Simulation summary

AlAs (F-43m) with Ge on 1.56% of the As sites (3.4×10²⁰ cm⁻³), periodic array of neutral dopants, at the undoped r2SCAN lattice, no spin-orbit coupling | TASK on r2SCAN geometries (remark: not checked against measurements; its carriers are neither clearly free nor bound; the valence band edge is ill-defined) | mean energy of the minority-spin Ge p level in the valence band (above the valence band edge) -0.130 eV | bottom of the minority-spin Ge p level in the valence band (above the valence band edge) -0.20 eV | top of the minority-spin Ge p level in the valence band (above the valence band edge) -0.050 eV | filling of the minority-spin Ge p level in the valence band 100 % | share on Ge of the minority-spin Ge p level in the valence band 29 %